Calculated properties

## 4H-SiC, defect pair of a vanadium-on-Si substitution and a H interstitial, 4H polytype, charge 0, spin 1, on the quasi-cubic site of Si, about Cs symmetry, nucleus: C with 3 Si at 1.84 to 1.85 Å and 1 V at 2.00 Å, 2.0 Å from the atom with the most spin
r2SCAN on HSE06 geometries results
net spin within the atom's Voronoi cell: 0.001 electrons

## GaAs, (S_{As}–H_{i}) defect complex, charge +1, spin 1/2, about C3v symmetry, nucleus: Ga with 4 As at 2.44 to 2.45 Å, 5.86 Å from the atom with the most spin, mean of 3 alike
r2SCAN on HSE06 geometries results
remark: this charge is never the stable one
net spin within the atom's Voronoi cell: 0.005 electrons

## monoclinic HfO2, (Ta_{Hf}–Y_{Hf}) defect complex, charge +1, spin 1/2, about C1 symmetry, nucleus: Hf with 7 O at 2.03 to 2.29 Å, 2.14 Å from the atom with the most spin
r2SCAN on HSE06 geometries results
net spin within the atom's Voronoi cell: -0.014 electrons

## GaP, Os_{Ga}, charge 0, spin 1/2, about C3v symmetry, nucleus: P with 1 Os at 2.27 Å and 3 Ga at 2.37 to 2.40 Å, 2.27 Å from the atom with the most spin, mean of 3 alike
PBEsol on HSE06 geometries results
net spin within the atom's Voronoi cell: 0.043 electrons